Calculated properties

formula  symmetry  system  functional  remark  result  measured
MgNi2Al  Fm-3m  -  PBEsol  -  bulk modulus B 134 GPa  -
intermetallic Au2AgCu  Immm  -  SevenNet-0 (machine-learned potential)  -  heat of formation -0.01 eV/atom  -
ordered In0.5Al1.5NAs  P3m1  under +1.2% shear between [1-100] and [11-20]  PBEsol  without LO-TO splitting  top zone-centre optical mode 666 cm⁻¹  -
Be2Cd2ZnHgS6  Cm  +0.75% shear strain between [100] and [010]  GW (G0W0 from r2SCAN)  -  computed minimum direct band gap 2.507 eV  -
Sn3Pb2SeTe4  C2/m  -  revPBE0  -  volume 32.7 Å³ per atom  -
RhSc2AlS6 (rhodium scandium aluminum sulfide)  R-3  -  PBEsol+DMFT  -  largest screened d-shell local moment in the paramagnetic phase 0.052 μ_B; largest instantaneous d-electron local moment 1.173 μ_B  -
intermetallic CaLaNi  Cmcm  -  BEEF-vdW  -  DOS near EF (about ±0.2 eV) 0.920 states/eV per atom  -
ordered Mg0.25Zn0.75O  P-43m  -  GAM  without LO-TO splitting  top zone-centre optical mode 512 cm⁻¹  -
CaAg4P2 (calcium silver phosphide)  Cmmm  under 5 GPa pressure  PBEsol  -  DOS near EF (about ±0.2 eV) 0.238 states/eV per atom  -
Mg2Al2S2Se3  P-3m1  -  PBEsol+D4+SOC  without LO-TO splitting  top zone-centre optical mode 569 cm⁻¹  -
rock-salt cadmium(II) selenide  -  (110) biaxial strain, ε = +1.2%  r²SCAN  -  crystallographic density Dx 6.822 g cm⁻³; mean distance to the closest neighbouring atom 2.846 angstrom; min. Cd–1NN distance 2.846 angstrom; d_max from Cd to its first coordination shell 2.877 angstrom; strain perpendicular to the (110) plane -0.997 %  unstrained CdSe (wurtzite, P63mc): density = 5.6738 g/cm³ (298 K, X-ray density)
ordered Sn0.25Si0.75  P2/m  -  HSE12  -  computed minimum direct band gap 0.823 eV  -